Calculated properties

1. amorphous InGaZnO4 of low density (5.24 g/cm³), In atom (neighbours O at 2.07, 2.10, 2.12, 2.25 and 2.29 Å; nearest metal Ga at 2.92 Å; 3.22 Å from the defect) at interstitial H (charge 0; as H on metal; nearest metals In at 2.3 Å, Ga at 3.1 Å, In at 3.1 Å, Zn at 3.2 Å and In at 3.2 Å): LAK on r²SCAN geometries (remark: a learned potential made the glass; the isotropic part lacks core polarization; this form is never the stable one in HSE06) ¹¹⁵In Fermi contact hyperfine coupling -25.0 MHz, ¹¹⁵In hyperfine interaction along the principal axis of weakest coupling -24.2 MHz, ¹¹⁵In hyperfine coupling tensor principal component (intermediate in magnitude) -24.7 MHz, largest-magnitude eigenvalue of the In-115 hyperfine matrix -26.2 MHz